First-principles data

Within DFT-r2SCAN, a (30$\bar{3}$1)-oriented surface of hexagonal La$_{5}$Ge$_{3}$C (space group P6$_{3}$/mcm) (remark: perhaps lowered by a distortion) is found to have a surface energy γ of 0.8 J/m2.
tetragonal La$_{2}$UO$_{3}$Te$_{2}$ (space group P4/nmm) was studied in DFT-r2SCAN (remark: the magnetic order is undecided), where its net magnetic moment μ equals 0.3 Bohr magnetons per atom.
Within DFT-r2SCAN, trigonal Cs$_{3}$Ti$_{8}$O$_{8}$N$_{4}$ (space group P$\bar{3}$m1) is found to have a density of 5.34 g/cc, an E$_{compound}$ − E$_{competing}$ phases of 68 meV atom⁻¹, an atomisation energy per atom of 5.99 eV atom⁻¹ and a DOS at E$_{F}$ of 0.31 per eV per atom.
Within r2SCAN+rVV10, cubic La$_{4}$RhTe$_{3}$ (space group Pm$\bar{3}$m) is found to have a net magnetic moment μ of 0.0 Bohr magnetons per atom.
LiAl7O2N6 (space group P-3m1) was studied in DFT-HSE06, where its calculated energy band gap equals 2.8 eV.
Within r2SCAN+rVV10, tetragonal Ba$_{2}$Mg$_{4}$Ir$_{3}$ (space group I4/mmm) is found to have a net magnetic moment μ of 0.0 Bohr magnetons per atom.
Within HSE06+D3, tetragonal ordered BeSe$_{0.5}$S$_{0.5}$ (space group I$\bar{4}$2d) is found to have a calculated energy band gap of 3.6 eV.
monoclinic CuHgBeAlTe$_{4}$ (space group Pc) was studied in r2SCAN+rVV10, where its shear modulus μ equals 25 GPa and its elastic modulus equals 66 GPa.
Within r2SCAN+U+rVV10, tetragonal WSiO$_{5}$ (space group P4/n) is found to have an E$_{form}$ of -2.6 eV atom⁻¹.
Within DFT-r2SCAN, the (0001) surface of Hf2Tl2N (space group P-3m1) is found to have a WF of 4.4 eV.
trigonal Li$_{2}$TeF$_{6}$ (space group P$\bar{3}$1m) was studied in DFT-r2SCAN, where its bulk modulus K equals 62 GPa.
orthorhombic Er$_{6}$Cu$_{2}$Al (space group Immm) was studied in DFT-r2SCAN, where its E$_{form}$ equals -0.3 eV atom⁻¹.
Within DFT-r2SCAN, a (100)-oriented surface of orthorhombic ZnUO$_{4}$ (space group Cmmm) is found to have a surface energy γ of 0.5 J/m2.
Within DFT-r2SCAN, monoclinic LiBeAl$_{3}$Si$_{33}$C$_{36}$ (space group Cm) is found to have a net magnetic moment μ of 0.0 Bohr magnetons per atom.
orthorhombic ZnInSbTe (space group Pmn2$_{1}$) was studied in DFT-r2SCAN, where its E$_{form}$ equals -0.4 eV atom⁻¹.
Within DD-RSH-CAM, orthorhombic BaB$_{2}$O$_{4}$ (space group Aea2) is found to have a bandgap calculated with the DD-RSH-CAM functional of 9.02 eV. Measurements on BaB2O4 (β, R3c) find a band gap of 6.2 eV.
A (100)-oriented surface of orthorhombic Ag$_{2}$SiTe$_{3}$ (space group Cmc2$_{1}$) was studied in DFT-r2SCAN, where its IP equals 5.1 eV.
Within DFT (LDA), rhombohedral HfNb$_{2}$C$_{2}$ (space group R$\bar{3}$m) is found to have a net magnetic moment μ of 0.0 Bohr magnetons per atom.
cubic BaCl$_{2}$ was studied in r2SCAN+rVV10, where its E$_{form}$ equals -3.0 eV atom⁻¹. In the lab, BaCl2 (α, Pnma) shows a formation enthalpy of -858.6 kJ/mol (298.15 K, solution calorimetry).
A (211)-oriented surface of cubic CaCu$_{3}$Co$_{4}$O$_{12}$ (space group Im$\bar{3}$) was studied in DFT-r2SCAN, where its surface energy γ equals 1.5 J/m2.
The (100) surface of BeHgSi2As4 (space group I-4) was studied in r2SCAN+rVV10, where its IP equals 5.2 eV.
Within DFT-r2SCAN, tetragonal Mo$_{4}$Si$_{7}$ (space group P$\bar{4}$c2) is found to have a volume of 14 A^3/atom.
The (100) surface of cubic SrTiO3 (space group Pm-3m) was studied in DFT-r2SCAN, where its surface energy γ equals 1.2 J/m2.
Within DFT-r2SCAN, a (301)-oriented surface of tetragonal ThSiC$_{2}$ (space group I$\bar{4}$2d) is found to have a surface energy γ of 1.4 J/m2.